First-principles data

Within r2SCAN, monoclinic B8O (space group #8) is found to have a B RMS displacement per axis at 0 K of 0.049 Å and an O RMS displacement per axis at 0 K of 0.046 Å.